Calculated properties

P21/c ZrO2 with 6.25% of the cations replaced by Sc, charge-balanced by O vacancies at 1.56% site concentration, in-plane lattice fixed to the polar phase's (001) plane at -1% biaxial strain, most stable orientation of this phase, one Zr30Sc2O63 special quasirandom structure / r2SCAN+rVV10 / mean Bader charge of Sc: 2.11 e / mean Bader charge of Zr: 2.67 e / mean Bader charge of O: -1.34 e